Simulation summary

r²SCAN+rVV10 predicts that atomic N adsorbed on α-cristobalite SiO2(101) with 4.9 Si-CH3 per nm² (coverage 0.61 per nm²) (remark: not checked against measurements; at best metastable, as a reacted form is lower in r2SCAN+rVV10) has an adsorption energy (negative if bound) of -0.11 eV and an adsorption energy referenced to half a gas-phase N2 molecule of 4.69 eV.
HSE06-D3//r²SCAN+rVV10 predicts that CH2F2 on the fully Si–H terminated Si(111) surface (coverage 0.87 per nm², intact) (remark: not checked against measurements) has an adsorption energy (negative if bound) of -0.14 eV.